Simulation summary

LDA predicts that sphalerite-type GaN with Zn and Ge occupying 4.17% and 4.17% of the cation sublattice, respectively (cell and ions relaxed to zero stress, single Ga44Zn2Ge2N48 SQS cell) (remark: not checked against measurements) has a lattice constant a of 4.458 Å.
PBEsol predicts that a rocksalt-structured MgO/ZnO superlattice with (001) interfaces (alternating layers 3 and 1 cation planes thick, unstressed, P4/mmm structure, pseudocubic setting with a ≤ b) (remark: not checked against measurements) has a lattice constant a of 4.228 Å, a lattice constant b of 4.228 Å, a lattice constant c of 4.222 Å and a volume per formula unit of 18.87 Å³.
RPBE gives ZnO [P63mc] (wurtzite-type, constant isotropic external pressure p = 8 GPa) a lattice constant a of 3.255 Å and a lattice constant c of 5.246 Å.
r2SCAN+rVV10 predicts that planar-constrained hexagonal h-GaN with 8.33% of the cations replaced by Ca and 8.33% by Zr (εxx = εyy = +2% referred to the wurtzite phase's (0001) plane, one SQS realization, Ga40Ca4Zr4N48) (remark: not checked against measurements) has a lattice constant a of 3.331 Å and a lattice constant c of 4.832 Å.
r2SCAN+rVV10 predicts that rock salt-type AlN:Mg,Mo (6.25% Mg, 2.08% Mo, relative to all cations) (cell and ions relaxed to zero stress, single Al44Mg3MoN48 SQS cell) (remark: not checked against measurements) has a lattice constant a of 4.059 Å.
r2SCAN+rVV10 predicts that the 8-formula-unit perovskite CaTiO3 cell containing 2 Nd in place of Ca and 1 vacant Ca site (energetically lowest arrangement found, zero-stress geometry, Pmm2, pseudocubic a ≤ b ≤ c (a shortest, c longest)) (remark: not checked against measurements) has a lattice constant a of 3.808 Å, a lattice constant b of 3.818 Å, a lattice constant c of 3.861 Å and a volume per formula unit of 56.15 Å³.
PBEsol gives a rocksalt-structured MgO/BeO superlattice with (001) interfaces (2 and 1 cation planes in turn, stress-free, space group Cm, pseudocubic axes a ≤ b) (remark: not checked against measurements; the rock-salt cell is probably only metastable; functionals give different forms of the rock-salt cell) a lattice constant a of 4.088 Å, a lattice constant b of 4.088 Å, a lattice constant c of 4.416 Å, a volume per formula unit of 18.43 Å³ and a largest deviation of a cell angle from 90° of 1.6 degrees.
PBEsol gives BaZrO3 perovskite with 2 Nb on Zr sites and 1 barium vacancy per 8 f.u. (lowest-energy configuration found, zero stress, space group R-3m, pseudocubic axes with a ≤ b ≤ c) (remark: not checked against measurements) a lattice constant a of 4.137 Å, a lattice constant b of 4.137 Å, a lattice constant c of 4.137 Å, a volume per formula unit of 70.83 Å³, a mean bond angle at the anions that join octahedra of 174.8 degrees and a largest deviation of a cell angle from 90° of 0.2 degrees.